crystal & system & theory & remark & interlayer spacing between the facing atomic planes [Å] & electrostatic potential step (vacuum above minus below) [mV] & interlayer shear mode of rigid layers [cm-1] & interlayer breathing mode of rigid layers [cm-1] & electron transfer from the lower layer to the upper [×10¹² cm⁻²] \\
\hline
bilayer of GaSe-type Ga2SSe (Se-Ga-Ga-S from the bottom) on PtSe2 in AbC AccA stacking & sites labeled bottom to top, uppercase for anions and lowercase for cations, strained to the same lattice parameter & r2SCAN+rVV10 & not checked against measurements & 3.209 & -16.1 & 14.1 & 24.6 & -5.74 \\